Calculated properties

## wurtzite carborundum, O_C center, 1 in 18
r2SCAN results
cell parameter a: 3.064 Å
lattice parameter c: 5.116 Å
mean dopant–neighbour distance over the 4 closest atoms: 2.006 Å
change in average atomic volume: 0.671 %

## WMo2Co2 in I4mm
PBEsol results
cell parameter a: 3.095 Å
lattice parameter c: 13.95 Å
mass density: 12.27 g cm⁻³
mean nearest-neighbor separation: 2.560 Å
smallest interatomic separation: 2.525 Å

## Ga3Rh2Ru in P4/mmm
r2SCAN results
cell parameter a: 3.006 Å
lattice parameter c: 8.957 Å
mass density: 10.59 g cm⁻³
mean nearest-neighbor separation: 2.580 Å
smallest interatomic separation: 2.570 Å

## Ni2Si2Zr in I4/mmm, Pd_Ni center, 1 in 10
r2SCAN results
cell parameter a: 3.769 Å
lattice parameter c: 9.708 Å
mean dopant–neighbour distance over the 4 closest atoms: 2.351 Å
change in average atomic volume: 1.710 %

## Cd4Hg3S5Se2 in Cm, P_S center (site 4 of 5), 1 in 15
r2SCAN results
cell parameter a: 7.303 Å
length of lattice vector b: 4.216 Å
lattice parameter c: 24.28 Å
mean dopant–neighbour distance over the 4 closest atoms: 2.466 Å
change in average atomic volume: -0.183 %

## Co3RhRu3 in R3m
PBEsol results
cell parameter a: 2.603 Å
lattice parameter c: 43.77 Å
mass density: 11.31 g cm⁻³
mean nearest-neighbor separation: 2.521 Å
smallest interatomic separation: 2.441 Å

## Mg2Si in Pnma, Cu substituting for Mg (12-fold site), 1 in 16
r2SCAN results
cell parameter a: 6.960 Å
length of lattice vector b: 4.130 Å
lattice parameter c: 7.925 Å
mean dopant–neighbour distance over the 12 closest atoms: 2.924 Å
change in average atomic volume: -2.916 %

## Rh2InSi in P4/mmm
r2SCAN results
cell parameter a: 2.899 Å
lattice parameter c: 6.974 Å

## PtSSe in R-3m
HSE06+D3 results
cell parameter a: 3.607 Å
lattice parameter c: 32.49 Å
mass density: 8.329 g cm⁻³
mean nearest-neighbor separation: 2.421 Å
average interlayer spacing: 5.416 Å

## Co6NiCu3 in P3m1, Mn substituting for Cu (site 2 of 3), 8.33% Mn
PBEsol results
cell parameter a: 2.468 Å
lattice parameter c: 20.27 Å
mean dopant–neighbour distance over the 12 closest atoms: 2.492 Å
change in average atomic volume: 0.181 %

## elemental silicon (Si) in C2/m
HSE06 results
cell parameter a: 10.70 Å
length of lattice vector b: 3.837 Å
lattice parameter c: 6.547 Å
mass density: 2.167 g cm⁻³
mean nearest-neighbor separation: 2.337 Å
conventional unit-cell parameter β: 106.0 deg
measured: Si (α): density = 2.33 g/cm³ (298 K)

## Cu4NaO12Te2Tl3 in C2/m, Pb_Tl center (site 2 of 2), 1 in 6
r2SCAN results
remark: not the ground state
cell parameter a: 12.90 Å
length of lattice vector b: 9.425 Å
lattice parameter c: 5.276 Å
mean dopant–neighbour distance over the 6 closest atoms: 2.641 Å
change in average atomic volume: 0.130 %

## MgSr5, (10-10)-oriented slab, about 12 Å thick ({11-20} on the underlying hexagonal axes)
PBEsol results
cell parameter a: 6.544 Å
length of lattice vector b: 6.988 Å
mean nearest-neighbor separation: 3.789 Å
vertical height h between the lowest and highest atoms: 10.56 Å

## NaLi2H3N2 in Pm
HSE06 results
cell parameter a: 3.570 Å
length of lattice vector b: 3.584 Å
lattice parameter c: 5.752 Å

## Ni6Pt5 in P1
PBEsol results
cell parameter a: 4.508 Å
length of lattice vector b: 5.872 Å
lattice parameter c: 5.889 Å

## La2NiZnO6 in C2/m
r2SCAN results
cell parameter a: 9.419 Å
length of lattice vector b: 5.425 Å
lattice parameter c: 5.522 Å

## BiC2Hf4Sn in P-6m2, Ga_Sn center, 1 in 4
r2SCAN results
cell parameter a: 3.374 Å
lattice parameter c: 14.28 Å
mean dopant–neighbour distance over the 12 closest atoms: 3.198 Å
change in average atomic volume: -0.780 %

## CuMgSb in Pnma
r2SCAN results
cell parameter a: 7.325 Å
length of lattice vector b: 4.271 Å
lattice parameter c: 7.490 Å

## C2InSZr4 in P-6m2
r2SCAN results
cell parameter a: 3.394 Å
lattice parameter c: 13.60 Å

## Ga8S4Se3Te in Pm, P_S center (site 1 of 4), 1 in 8
r2SCAN+D3(BJ) results
cell parameter a: 6.450 Å
length of lattice vector b: 3.734 Å
lattice parameter c: 15.60 Å
mean dopant–neighbour distance over the 3 closest atoms: 2.322 Å
change in average atomic volume: -1.064 %

## CoLa4Mg in F-43m, Ni_Co center, 1 in 4
r2SCAN results
cell parameter a: 14.21 Å
mean dopant–neighbour distance over the 6 closest atoms: 2.953 Å
change in average atomic volume: 0.669 %

## LaCr6S8 in R-3
r2SCAN results
cell parameter a: 8.793 Å
lattice parameter c: 11.07 Å

## CsTeTl in P3m1
HSE06 results
cell parameter a: 5.056 Å
lattice parameter c: 6.403 Å
mass density: 5.446 g cm⁻³
mean nearest-neighbor separation: 3.395 Å
smallest interatomic separation: 3.219 Å

## gamma-trigermanium tetranitride, Rh_Ge center (4-fold site), 1 in 12
r2SCAN results
cell parameter a: 8.262 Å
mean dopant–neighbour distance over the 4 closest atoms: 1.974 Å
change in average atomic volume: 1.726 %

## Al5Ni2RhRu2 in P4mm
r2SCAN results
cell parameter a: 2.971 Å
lattice parameter c: 14.37 Å
mass density: 7.293 g cm⁻³
mean nearest-neighbor separation: 2.521 Å
smallest interatomic separation: 2.481 Å

## GaMgPd2 in P63/mmc, Al_Ga center, 1 in 8
r2SCAN results
cell parameter a: 4.255 Å
lattice parameter c: 8.439 Å
mean dopant–neighbour distance over the 6 closest atoms: 2.545 Å
change in average atomic volume: -0.068 %

## Hf4N7TiV2 in R3m, Zr_Hf center (site 4 of 4), 25% Zr
PBEsol results
remark: not the ground state; doubtful
cell parameter a: 3.095 Å
lattice parameter c: 52.32 Å
mean dopant–neighbour distance over the 6 closest atoms: 2.257 Å
change in average atomic volume: 0.449 %

## beta-gallium sesquiselenide in Cc, Mo_Ga center (site 1 of 2), 1 in 12
HSE06 results
cell parameter a: 6.770 Å
length of lattice vector b: 11.89 Å
lattice parameter c: 6.746 Å
mean dopant–neighbour distance over the 4 closest atoms: 2.437 Å
change in average atomic volume: 0.850 %

## AuNb2Ta3 in P4/mmm
r2SCAN results
cell parameter a: 3.354 Å
lattice parameter c: 9.535 Å

## Au3BiCa2 in P6/mmm, Mg_Ca center (next to 8 Au, 4 Bi and 2 Ca), 8.33% Mg
r2SCAN results
remark: doubtful: the k-mesh, or the interpolation on it, may be too coarse
cell parameter a: 9.651 Å
lattice parameter c: 3.564 Å
change in average atomic volume: -1.043 %

## Cl3La4NS3 in P63mc, Si_N center, 1 in 4
r2SCAN results
cell parameter a: 9.550 Å
lattice parameter c: 7.129 Å
mean dopant–neighbour distance over the 4 closest atoms: 2.702 Å
change in average atomic volume: 3.438 %

## Bi2Rh3S2 in R-3m
r2SCAN results
cell parameter a: 5.905 Å
lattice parameter c: 13.42 Å